Simulation summary

crystal & space group & theory & remark & energy of mixing ΔE_mix (reference states: CuPN2 and CuPAs2, both in space group I-42d) [meV/atom] \\
\hline
CuPAsN & #5 & HSE06 & doubtful: it includes the strain energy of another functional's geometry & 202.7 \\